DFT results

BiSF (Pnma, orthorhombic)
functional: r²SCAN+rVV10
gravimetric heat capacity at constant volume (298 K): 0.268 kJ/(kg K)

Sr2LaNbN4 (Pmn21, orthorhombic)
functional: DFT-r2SCAN
gravimetric heat capacity at constant volume (298 K): 0.351 kJ/(kg K)